DFT results

| compound | space group | case | method | remark | result |
|---|---|---|---|---|---|
| amorphous multicomponent oxide with In, Ga and Zn cations in a mole ratio of 1:1:4 | - | O atom (bonded to 4 Zn; 3.24 Å from the defect) at an O vacancy (charge 0; the missing O was bonded to 4 Zn; nearest metals Zn at 1.6 Å, Zn at 1.7 Å, Zn at 1.8 Å, Zn at 1.8 Å and Ga at 3.5 Å) | r2SCAN | such values missed their lab check; a learned potential made the glass | C_Q(¹⁷O) 2.26 MHz; quadrupolar asymmetry parameter ηQ 0.57 |
| cubic HfC | Fm3̄m | nickel diffusion via vacancies, on the C sublattice, in a pair with one C vacancy | optB86b-vdW on r2SCAN geometries | not checked against measurements | binding energy of the solute–vacancy pair (positive values mean binding) 0.17 eV |
| bond scission in adsorbed SiH₃Br yielding SiH₂Br* + H* on the Si/Ti-terminated (131) plane of the C54 polymorph of TiSi₂ (Miller indices for a < b < c) | - | - | harmonic transition-state theory on r2SCAN+rVV10//rev-vdW-DF2 | the same calculation in rev-vdW-DF2 missed its lab check on barriers; it probably has a faster way to split | log10(k1/s⁻¹), forward step, T = 200 °C 13.0; log10(k1/s⁻¹), forward step, T = 300 °C 13.1; log10(k1/s⁻¹), forward step, T = 400 °C 13.1; log10 of the reverse rate coefficient in s⁻¹ per surface site at 300 °C, for unit coverages of the reacting species 10.4; log10 of the reactive sticking coefficient at 300 °C 0.0 |
| cubic ordered ZnSe₀.₂₅S₀.₇₅ | P4̄3m | point defect Pᵢ, ordered phase of the alloy | r2SCAN | this charge state isn't settled | phosphorus Bader net charge at a total defect charge of +1 0.13 e |
| amorphous multicomponent oxide with In, Ga and Zn cations in a mole ratio of 2:1:2 | - | O atom (neighbours Ga at 1.86 Å (which has 4 O), Zn at 2.00 Å (4 O), In at 2.19 Å (5 O), In at 2.57 Å (4 O); 2.23 Å from the defect) at an O vacancy (charge 0; the missing O was bonded to 2 In and 1 Ga; nearest metals In at 1.5 Å, In at 2.0 Å, Ga at 2.1 Å, Ga at 3.2 Å and Zn at 3.4 Å), 1 eV line broadening, absolute energy scale set by the measured peak of ZnO | r2SCAN with half a core hole | not checked against measurements; a learned potential made the glass | maximum cross-section σ_max of the 1st of 3 O K-edge absorption peaks 1.14 Mb; X-ray absorption cross-section σ at the 2nd of 3 O K-edge peaks 0.97 Mb; O K-edge XAS peak height (absolute cross section, 3rd of 3 peaks) 0.81 Mb |
| H₂O adsorbed on Ir(211) with an F precoverage of 14.6 nm⁻² | - | A = 1.09 nm² | rev-vdW-DF2 | the layer has a lower arrangement that the search missed | shortest O–Ir bond length between adsorbate and surface 2.10 Å; longest O-H bond length in the adsorbate 1.01 Å |
| H-covered AlN(0001)-2×2 with N adatoms | - | neutral Sb atom on N's site, simulation cell of area 1.00 nm² | r2SCAN+rVV10 | includes a rearrangement of the surface; its k-points omit Γ, so the gap may be too wide | highest occupied level of the slab (with Sb in an adatom's place, relative to vacuum) -5.53 eV; lowest unoccupied level of the slab (with Sb in an adatom's place, relative to vacuum) -2.32 eV; highest occupied level of the slab with Sb in the second atomic layer, relative to vacuum -5.60 eV; E_LUMO of the slab with Sb in the second atomic layer, referenced to the vacuum level -3.05 eV |
| acetylacetonate release SiH₂OC(CH₃)(CHC(CH₃)(O))* → acac* + SiH₂* on mixed Co/Si-terminated CoSi₂(110) | - | acac: acetylacetonate | RPBE//rev-vdW-DF2 | - | activation energy from the adsorbed reactant 0.89 eV |
| Ni2Al3 | P-3m1 | Mo on Ni's site | optB86b-vdW on r2SCAN geometries | not checked against measurements | Mo impurity formation energy, referenced to bulk Mo and bulk Ni 3.13 eV |
| hydroxylated α-Al₂O₃ (0001) with a bridging OH density of 15.3 nm⁻² | - | reaction O-H* + Al(acac)3 → O-Al(acac)2* + Hacac (first ligand exchange), simulation cell of area 1.37 nm² | RPBE//r2SCAN+rVV10 | not checked against measurements | net energy change from isolated reactants to isolated products at the most favorable site examined 1.11 eV |
| β-Ga₂O₃ | C2/m | point defect Mo_Ga, Ga site with 4 O ligands, mean bond length 1.84 Å, net spin moment 0 μB when the charge is +3 and 1 μB when it is +2, metastable geometry at charge +2 | DD-r2SCAN | such barriers missed their lab check, and real ones can be far lower | classical barrier to electron trapping by the defect in charge state +3, from configuration-coordinate curves 1.04 eV; Marcus activation energy for electron capture by the defect in charge state +3 0.75 eV |
| the reactant complex of the gas-phase oxidative addition Ir(Me-amd)(CO) + SiH2Cl2 → Ir(Me-amd)(SiH2Cl)Cl(CO) | - | singlet; Me-amd: N,N'-dimethylacetamidinate | ωB97X-D3(BJ) | - | distance between the Si and Cl atoms whose bond is broken in the reaction 2.04 Å; Mayer bond order of the Si–Cl bond broken in the reaction 1.15; d(Ir–Si) for the bond formed by the reaction 3.82 Å; Mayer bond order of the Ir–Si bond formed in the reaction 0.00; d(Ir–Cl) for the bond formed by the reaction 3.90 Å; Mayer bond order of the Ir–Cl bond formed in the reaction 0.00 |